Calculated properties

Compound & Symmetry & Functional & Average volume per atom [Å³/atom] \\
\hline
Zn2InAsTe2 & P3m1 & r²SCAN & 28.6 \\
CaTe₃ & P4̄2₁m & r²SCAN & 32.0 \\